Calculations on Ca5V3O13 [P-1] with r2SCAN+U yield a shear modulus of 32 GPa and a Young's modulus of 84 GPa.